Compound & Symmetry & Method & Remark & net magnetic moment μ [μ_B/atom] \\
\hline
La₃HfBi₅ & P6₃/mcm, #193 & r²SCAN & - & 0.00 \\
Ge₂AsS₂ & C2/m, #12 & r2SCAN+D4 & - & 0.00 \\
Cu2HgSnTe4 & I-42m & r²SCAN & - & 0.00 \\
LiPd6Pb & Fm-3m & r²SCAN & - & 0.00 \\
ZnTeO₄ & P2/c, #13 & r²SCAN & - & 0.00 \\
VWO₄ & Pbcn, #60 & r2SCAN+U & - & 0.50 \\
TbNbO₄ & P2/c, #13 & r2SCAN+rVV10 & 4f moments left out & 0.00 \\
Ba₂SrTi₂O₇ & I4/mmm, #139 & HSE06 & - & 0.00 \\